- spinel cadmium aluminate, wavelength: 213, thickness: 1000, diameter: 30, bias: 2, gap: HSE06, bands: semilocal, hole mobility: 2: AMSET (on r²SCAN's bands) (remark: with an input set by hand) μn (photodiode) 242.2 cm²/(V s)
- CsZnInAs2 in Pnma, wavelength: 850, thickness: 1500, diameter: 30, bias: 3, gap: HSE06, bands: hse06: AMSET (on HSE06's bands) μn (photodiode) 1708.3 cm²/(V s), hole drift mobility in the photodiode 151.7 cm²/(V s)
- chalcopyrite CuBSe2, wavelength: 355, thickness: 2000, diameter: 80, bias: 5, gap: HSE06, bands: semilocal: AMSET (on r²SCAN's bands) μn (photodiode) 486.0 cm²/(V s), hole drift mobility in the photodiode 386.1 cm²/(V s)
- lanthanum stannate pyrochlore, wavelength: 213, thickness: 1200, diameter: 40, bias: 3, gap: HSE06, bands: semilocal: AMSET (on r²SCAN's bands) μn (photodiode) 83.6 cm²/(V s), hole drift mobility in the photodiode 7.5 cm²/(V s)
- cubic Cd4SeS3 in P-43m, wavelength: 405, thickness: 500, diameter: 20, bias: 1.2, gap: HSE06, bands: semilocal, shift: 0.51: AMSET (on r²SCAN's bands) (remark: with an input set by hand) μn (photodiode) 332.9 cm²/(V s), hole drift mobility in the photodiode 20.6 cm²/(V s)
- orthorhombic Rb5TaTl2As4 in Pnma: AMSET (on r²SCAN's bands) μn (photodiode) 1.1 cm²/(V s), hole drift mobility in the photodiode 1.1 cm²/(V s)
- trigonal MgZn2N2 in P-3m1, wavelength: 470, thickness: 500, diameter: 20, bias: 1.2, gap: HSE06, bands: semilocal: AMSET (on r²SCAN's bands) μn (photodiode) 1034.8 cm²/(V s), hole drift mobility in the photodiode 35.6 cm²/(V s)
- rhombohedral CaSnN2 in R-3m, wavelength: 355, thickness: 2000, diameter: 50, bias: 3, gap: HSE06, bands: semilocal, electron mobility: 240, hole mobility: 68, shift: 0.3: a device simulation on DFT inputs (remark: with an input set by hand) μn (photodiode) 240.0 cm²/(V s)
- orthorhombic ZnBeO2 in Pna2_1, wavelength: 193, thickness: 1200, diameter: 40, bias: 3, gap: HSE06, bands: semilocal: AMSET (on r²SCAN's bands) μn (photodiode) 172.0 cm²/(V s), hole drift mobility in the photodiode 7.8 cm²/(V s)
- rhombohedral MgInGaTe2Se2 in R3m: AMSET (on r²SCAN's bands) μn (photodiode) 135.9 cm²/(V s), hole drift mobility in the photodiode 70.6 cm²/(V s)
- PbSn3O8 in P2, wavelength: 355, thickness: 2000, diameter: 50, bias: 3, gap: HSE06, bands: semilocal, shift: 0.6: AMSET (on r²SCAN's bands) (remark: with an input set by hand) μn (photodiode) 327.5 cm²/(V s), hole drift mobility in the photodiode 2.4 cm²/(V s)
- cubic barium zirconate, wavelength: 193, thickness: 2000, diameter: 80, bias: 5, gap: HSE06, bands: semilocal: AMSET (on r²SCAN's bands) μn (photodiode) 44.8 cm²/(V s), hole drift mobility in the photodiode 6.9 cm²/(V s)
- monoclinic SnGeS2 in P2_1/m, wavelength: 670, thickness: 2500, diameter: 30, bias: 5, gap: HSE06, bands: semilocal: AMSET (on r²SCAN's bands) μn (photodiode) 104.1 cm²/(V s), hole drift mobility in the photodiode 49.5 cm²/(V s)
- zinc-blende CdSe in F-43m, wavelength: 630, thickness: 500, diameter: 5, bias: 0, gap: G0W0, bands: semilocal: AMSET (on r²SCAN's bands) μn (photodiode) 553.7 cm²/(V s), hole drift mobility in the photodiode 30.0 cm²/(V s)
- CaGa2Ge2As2 in R-3m, wavelength: 850, thickness: 1000, diameter: 20, bias: 1, gap: HSE06, bands: hse06: AMSET (on HSE06's bands) μn (photodiode) 467.3 cm²/(V s), hole drift mobility in the photodiode 1188.0 cm²/(V s)
- triclinic TlMg2SbO6 in P-1: AMSET (on r²SCAN's bands) μn (photodiode) 108.9 cm²/(V s), hole drift mobility in the photodiode 2.4 cm²/(V s)
- tetragonal CdZn2Ge3As2P4 in I-42d, wavelength: 670, thickness: 2000, diameter: 20, bias: 3, gap: HSE06, bands: hse06: AMSET (on HSE06's bands) μn (photodiode) 3186.9 cm²/(V s), hole drift mobility in the photodiode 490.4 cm²/(V s)
- SiAs3 in R-3m, wavelength: 850, thickness: 600, diameter: 5, bias: 1.2, gap: HSE06, bands: hse06: AMSET (on HSE06's bands) μn (photodiode) 1411.2 cm²/(V s), hole drift mobility in the photodiode 87.9 cm²/(V s)
- tetragonal ZnGa2SiAs4 in I-42m: AMSET (on HSE06's bands) μn (photodiode) 1543.9 cm²/(V s), hole drift mobility in the photodiode 315.9 cm²/(V s)
- Ruddlesden–Popper Sr3Sn2O7 in Cmc2_1, wavelength: 193, thickness: 2000, diameter: 80, bias: 5, gap: G0W0, bands: semilocal: AMSET (on r²SCAN's bands) μn (photodiode) 52.5 cm²/(V s), hole drift mobility in the photodiode 1.4 cm²/(V s)
- In3As2P in Cmc21, wavelength: 850, thickness: 1500, diameter: 30, bias: 3, gap: HSE06, bands: hse06: AMSET (on HSE06's bands) μn (photodiode) 5480.5 cm²/(V s), hole drift mobility in the photodiode 159.5 cm²/(V s)
- monoclinic Tl2Si2O7 in C2/m, wavelength: 248, thickness: 2000, diameter: 80, bias: 5, gap: HSE06, bands: semilocal: AMSET (on r²SCAN's bands) μn (photodiode) 62.2 cm²/(V s), hole drift mobility in the photodiode 6.9 cm²/(V s)
- CaMgAl4C4 in P-3m1, wavelength: 405, thickness: 400, diameter: 20, bias: 0.8, gap: HSE06, bands: semilocal, shift: 0.2: AMSET (on r²SCAN's bands) (remark: with an input set by hand) μn (photodiode) 214.3 cm²/(V s), hole drift mobility in the photodiode 73.9 cm²/(V s)
- Ba2GeP2N6 in C2221, wavelength: 248, thickness: 2000, diameter: 50, bias: 3, gap: HSE06, bands: semilocal: AMSET (on r²SCAN's bands) μn (photodiode) 7.7 cm²/(V s), hole drift mobility in the photodiode 3.5 cm²/(V s)